{"compound": "CsCdSb", "space_group": "Cmcm", "method": "r2SCAN+rVV10", "magnetic moment [Bohr magnetons per atom]": 0.00}
{"compound": "GeNa2O4Zn", "space_group": "Pc", "method": "r2SCAN meta-GGA", "magnetic moment [Bohr magnetons per atom]": 0.00}